First-principles data

PBEsol predicts that a Ti-on-Pd substitution (TiPd) in B2 PdCu (sublattice concentration 1/16) has a density of states within about 0.4 eV of the Fermi energy of 0.567 states/eV per atom.
rVV10 predicts that NbWS4 (Cm) has a density of states within about 0.4 eV of the Fermi energy of 0.378 states/eV per atom.
PBEsol gives Hf₂MoPt (P4/mmm, No. 123) a density of states within about 0.4 eV of the Fermi energy of 0.645 states/eV per atom.
PBEsol predicts that a C-on-N substitution (CN) (site 2 of 2) in B₅N₄P (I4̄m2, No. 119) (doped with 12.5% carbon) has a density of states within about 0.4 eV of the Fermi energy of 0.053 states/eV per atom.
AM05 predicts that a Ga-on-B substitution (GaB) in AlB2-type ScB₂ (sublattice concentration 1/16) has a density of states within about 0.4 eV of the Fermi energy of 0.319 states/eV per atom.
PBEsol gives Ti3VPd8 (C2/m) (remark: doubtful: it relaxed to a cell whose proportions differ from the given one's by over 8%) a density of states within about 0.4 eV of the Fermi energy of 0.763 states/eV per atom, a spin polarization P close to the Fermi level of 0.47 %, a highest phonon frequency at q = 0 for the cell used in the calculation of 278.3 cm-1, a maximum atom-resolved spin moment of 0.840 Bohr magnetons and an energy relative to the composition-weighted average of VPd₂ and TiPd₂ in their Immm forms of 5.030 meV per atom.
SOGGA gives a neutral Ag vacancy defect (VAg) (14-fold site) in Mg₃Ag₄Al (R3̄m, No. 166) (cell size N_atoms = 32) a density of states within about 0.4 eV of the Fermi energy of 0.286 states/eV per atom.
r²SCAN gives a P-on-C substitution (PC) in Y₅C (R3̄m, No. 166) (sublattice concentration 1/4) a density of states within about 0.4 eV of the Fermi energy of 1.215 states/eV per atom.
r²SCAN predicts that a Cu-on-Au substitution (CuAu) in L21 ZrAu₂In (sublattice concentration 1/16) has a density of states within about 0.4 eV of the Fermi energy of 0.332 states/eV per atom.
r2SCAN+rVV10 gives a neutral Si vacancy defect (VSi) (next to 7 Nb, 1 Pt and 1 Si) in Nb₂PtSi₂ (C2/m, No. 12) (cell size N_atoms = 30) a density of states within about 0.4 eV of the Fermi energy of 0.444 states/eV per atom.
AM05 gives ZrTiN (Pmmn) a density of states within about 0.4 eV of the Fermi energy of 0.712 states/eV per atom.
r²SCAN gives TiNb₂Mo₄Al (R3̄m, No. 166) a density of states within about 0.4 eV of the Fermi energy of 0.929 states/eV per atom.
HISS predicts that a neutral Sn-on-Nb antisite (14-fold site) in Nb4Sn3 (I4/mmm) (35-atom cell) has a density of states within about 0.4 eV of the Fermi energy of 0.360 states/eV per atom.
PBEsol gives neutral antisite Zr on the Al sublattice (ZrAl) (next to 5 Al, 8 Cu and 1 Zr) in ZrCu₇Al₅ (Cm, No. 8) (cell size N_atoms = 26) a density of states within about 0.4 eV of the Fermi energy of 0.351 states/eV per atom.
HISS predicts that a Co-on-Rh substitution (CoRh) (site 1 of 3) in Sr₂LaRh₄Sb₃ (C222, No. 21) (sublattice concentration 1/12) has a density of states within about 0.4 eV of the Fermi energy of 0.378 states/eV per atom, a spin polarization P close to the Fermi level of 4.89 %, a total spin magnetic moment of the cell of 2.226 Bohr magnetons and a maximum atom-resolved spin moment of 1.933 Bohr magnetons.
r2SCAN+SOC gives LuPt2Si2 (P4/nmm) a density of states within about 0.4 eV of the Fermi energy of 0.410 states/eV per atom.
rev-vdW-DF2 predicts that a P-on-C substitution (PC) (site 2 of 4) in Hf₅Ti₂C₇ (P1̄, No. 2) (sublattice concentration 1/14) has a density of states within about 0.4 eV of the Fermi energy of 0.172 states/eV per atom.
HSE06 predicts that neutral antisite Ca on the Ga sublattice (CaGa) (8-fold site) in CaIrGa₃ (I4mm, No. 107) (cell size N_atoms = 25) has a density of states within about 0.4 eV of the Fermi energy of 0.390 states/eV per atom.
HSE06 predicts that As substituting for S in Cs2WSBr5 (I4mm) (1 in 4) has a density of states within about 0.4 eV of the Fermi energy of 0.229 states/eV per atom.
r²SCAN gives an Y-on-Rh substitution (YRh) in WRh₃ (P6₃/mmc, No. 194) (sublattice concentration 1/18) a density of states within about 0.4 eV of the Fermi energy of 0.729 states/eV per atom.
r2SCAN+D3(BJ) predicts that Pb substituting for Pt in 1T-PtSe2 (P-3m1) (1 in 9) has a density of states within about 0.4 eV of the Fermi energy of 0.124 states/eV per atom.
HSE06 predicts that L10 PdHg has a density of states within about 0.4 eV of the Fermi energy of 0.238 states/eV per atom.
HSE06 predicts that Ti₄Ir₇Ge₆ (Im3̄m, No. 229) (remark: doubtful: the average over energy may be far from the value at the Fermi level itself, and can even change the other way) has a density of states within about 0.4 eV of the Fermi energy of 0.491 states/eV per atom.
r2SCAN+rVV10+SOC predicts that neutral antisite Mg on the Hf sublattice (MgHf) in MgHfAl₂ (P4/mmm, No. 123) (cell size N_atoms = 32) has a density of states within about 0.4 eV of the Fermi energy of 0.319 states/eV per atom.